DFT results

Compound	Space group	Case	Functional	Result
Cu₄SnS₄	Pnma, No. 62	(100) surface plane	r2SCAN	surface energy σ 0.24 J/m2
double perovskite Rb₂NaInF₆	-	(111) surface plane	r2SCAN	surface energy σ 0.48 J/m2
Na2AgF4	P21/c	-	r2SCAN+DMFT at 600 K, paramagnetic	largest unscreened (instantaneous) local moment along one axis within DMFT 0.95 Bohr magnetons; largest dynamically screened local magnetic moment along a single axis in the paramagnetic phase (DMFT) 0.88 Bohr magnetons; paramagnetic bandgap E_g calculated with DMFT 4.7 eV
Cu2Ga2TeS3	C2	-	an optimally tuned hybrid (PBE-based)	tuned percentage of short-range HF exchange 26.4 %; spread of the Wannier function used for tuning 0.84 Å²